First-principles data

Within r2SCAN+rVV10, Rb<sub>3</sub>Sr<sub>2</sub>Te<sub>6</sub>U [C2/m] is found to have an average QTAIM atomic volume of Rb of 30.5 Å^3, an average QTAIM atomic volume of Sr of 20.8 Å^3, an average QTAIM atomic volume of U of 22.2 Å^3 and an average QTAIM atomic volume of Te of 53.8 Å^3.